Compound	Space group	System	Method	Result
Pd1 Pt1 Si2	Pmn21	-	MACE-MPA-0 (machine-learned potential)	average volume per atom 15 Å^3/atom
Hf1 O8 Ti2 Zr1	Cm	Pd_Ti center (6-fold site), Pd doping level: 25%	HSE06	calculated largest Eg near the Fermi energy 3.158 eV; calculated energy separation between the highest filled and lowest empty states 3.158 eV
Ba1 O6 Sr1 Ta2	P4/mmm	neutral V_O center (site 3 of 3), 30-atom simulation cell	PBEsol	density of states within about 0.4 eV of the Fermi energy 0.243 states/eV per atom
(11-20)-oriented ordered Cd0.5Zn0.5O surface	P3m1	5.1 Å thin film	PBEsol	mean NN distance 1.958 angstrom; geometric slab thickness excluding atomic radii 3.632 angstrom; smallest interatomic separation 1.861 angstrom